* KSbS2 in #15, (0 0 1) facet: r2SCAN+rVV10 ionization energy 4.86 eV
* K2PrSbS4 in #13, (1 0 0) facet: r2SCAN+rVV10 (remark: 4f levels left out) ionization energy 5.68 eV
* BiCuO2 in P21/m, (001) surface: r2SCAN+rVV10 ionization energy 4.39 eV
* Ag2Mg2CdTe4 in #164, (10-12) facet: r2SCAN+rVV10 ionization energy 5.24 eV
* Pb3O2(SO4) in #11, (0 0 1) facet: r2SCAN ionization energy 6.93 eV
* Cd3Si6As8 in #212, (1 1 0) facet: r2SCAN+rVV10 ionization energy 4.95 eV
* BaHgGeSe4 in #40, (1 1 0) facet: r2SCAN+rVV10 ionization energy 5.80 eV
* Cs2Hf7O15 in #12, (1 0 0) facet: r2SCAN ionization energy 4.61 eV
* NaMg4V3O12 in #122, (1 0 2) facet: r2SCAN ionization energy 6.32 eV
* α-quartz GeO2, (0001) facet: r2SCAN ionization energy 8.71 eV
* ordered Ba0.5Ca0.5Mg2Bi2 in #164, (01-12) facet: r2SCAN ionization energy 3.93 eV
* CdIn2SiP4 in #121, (1 0 2) facet: r2SCAN ionization energy 5.56 eV
* Tl2GaGe2Si2BO12 in #15, (0 0 1) facet: r2SCAN ionization energy 6.24 eV
* Sr2LaGeN in Pnma, (100) surface: r2SCAN ionization energy 1.80 eV
* K2Hf3O6(O2) in #59, (0 0 1) facet: r2SCAN ionization energy 3.73 eV
* ordered CsMg0.5Cd0.5Br3 in #225, (2 1 1) facet: r2SCAN+rVV10 ionization energy 7.15 eV
* Bi2NiO4 in #130, (0 0 1) facet, non-spin-polarized: r2SCAN+U ionization energy 4.98 eV
* In2GeO2N2 in #74, (0 0 1) facet: r2SCAN+rVV10 ionization energy 5.60 eV
* PtSbAs in P213, (100) surface: r2SCAN ionization energy 4.97 eV
* scheelite ZrGeO4, (0 0 1) facet: r2SCAN ionization energy 7.82 eV
* ZnBe4Se5 in #160, (11-20) facet: r2SCAN ionization energy 6.01 eV
* GaO in #44, (1 1 0) facet: r2SCAN ionization energy 5.82 eV
* GeSbTe in #164, (0001) facet: r2SCAN+rVV10 ionization energy 4.80 eV
* LaNiBi in F-43m, (100) surface, no spin: r2SCAN ionization energy 3.45 eV